Formula; Symmetry; Method; Result
orthorhombic BaLaAgTeSe2; #63; r²SCAN+rVV10 shifted to the HSE06 gap; "refractive index at 589 nm for light polarized along a 2.89; b-axis refractive index at 589 nm 2.78; nc(589 nm) 2.82"
Na2Mg2BiP; P4mm; r²SCAN shifted to the HSE06 gap; "refractive index at 589 nm (E ⊥ c) 3.55; nc(589 nm) 3.27"
Tl2ThSnS4; P2/m; r²SCAN+rVV10 shifted to the HSE06 gap; "index of refraction at 589 nm for light polarized 8° from the c-axis 3.38; b-axis refractive index at 589 nm 3.52; refractive index at 589 nm for light polarized almost perpendicular to the bc plane 3.53"
monoclinic Rb3LaAc2Te6; #12; r²SCAN shifted to the HSE06 gap+SOC; "refractive index at 589 nm normal to the ab plane 2.45; b-axis refractive index at 589 nm 2.66; refractive index at 589 nm for light polarized along a 2.66"